First-principles data

Hf4Co7Ge6 (space group Im-3m, no. 229), Sc atom occupying a Hf lattice site, 1-in-8 replacement; HSE; substitution energy: -0.70 eV
YScAuAg (space group F-43m, no. 216), neutral Sc-on-Au antisite, supercell size: 32 atoms, reference: pure elements; r²SCAN+D3(BJ)-ATM; defect formation energy: 2.39 eV
CO2 (carbon dioxide) (space group C2, no. 5); GGA-PBEsol (remark: doubtful); hole mass (harmonic mean over directions): 3.315 m_e
Ru5Pt2 (space group Immm), (010) surface, 9.5 Å film; r²SCAN; work function: 5.06 eV
Pd8Al(001) (space group I4/mmm, no. 139), 7.7 Å thick film; GGA-PBEsol; work function: 5.08 eV
La3AgO6(110) (space group P2/m, no. 10), 12.7 Å thick film; HSEsol; ionization energy: 6.40 eV
Zr3Re8Al (space group P3m1); MACE-MPA-0 (machine-learned potential); volume: 17.1 Å³/atom
Mn3Co3Si2(11-20) (space group R3m, no. 160), 7.9 Å thick film; PET-OMat-S (machine-learned potential); surface energy: 2.17 J/m2
ordered Mg0.25Zn0.75O (space group Pm, no. 6), N atom occupying an O lattice site (site 4 of 4), x_N = 6.25%; HSE; calculated gap between filled and empty levels: 1.526 eV; net spin moment of the cell: 1 μB; largest spin moment on one atom: 0.514 μB
NbMnRh6 (space group P4/mmm, no. 123), neutral Rh monovacancy (site 2 of 2), supercell size: 32 atoms, reference: pure elements; SOGGA (remark: doubtful: it includes the strain energy of another functional's geometry); defect formation energy: 2.96 eV
Co2NiCuAl4 (space group Pmm2, no. 25), Ir atom occupying a Co lattice site (site 1 of 2), 1-in-8 replacement; SG4; density of states within about 0.4 eV of the Fermi level: 0.406 states/eV per atom
Tl2Cu2ZrS4 (space group P-1, no. 2); r²SCAN; lattice constant a: 3.781 Å; lattice constant b: 7.182 Å; lattice constant c: 7.694 Å